Within BEEF-vdW, rhombohedral Al4PtCo2 (R3m, No. 160) (ordered R3m structure with 50% unlike-atom pairs) (remark: doubtful: it includes the strain energy of another functional's geometry) is found to have an energy relative to the R-3m order with 100% unlike pairs of -49.63 meV/atom. rhombohedral AlRu4Nb2Ti (R3m, No. 160) (ordered R3m structure with 50% unlike-atom pairs) was studied in HSE06 (remark: doubtful: it includes the strain energy of another functional's geometry), where its energy relative to the R-3m order with 100% unlike pairs equals 14.95 meV/atom. Within PET-OMat-S (machine-learned potential), FeCu2Al4 (R3m) (R3m order with 50% unlike pairs) is found to have an energy relative to the R-3m order with 100% unlike pairs of 48.48 meV/atom. Within HSE06, rhombohedral ZnPt4Zr2Mg (R3m, No. 160) (ordered R3m structure with 25% unlike-atom pairs) (remark: doubtful: it includes the strain energy of another functional's geometry) is found to have an energy relative to the R-3m order with 100% unlike pairs of 55.23 meV/atom. Within vdW-DF-cx, rhombohedral AlMo4W2Ti (R-3m, No. 166) (ordered R-3m structure with 50% unlike-atom pairs) (remark: doubtful: it includes the strain energy of another functional's geometry) is found to have an energy relative to the R-3m order with 100% unlike pairs of 32.20 meV/atom. rhombohedral CuNi5Sb2 (R3m, No. 160) (ordered R3m structure with 75% unlike-atom pairs) was studied in HSE06 (remark: doubtful: it includes the strain energy of another functional's geometry), where its energy relative to the R-3m order with 100% unlike pairs equals 87.19 meV/atom.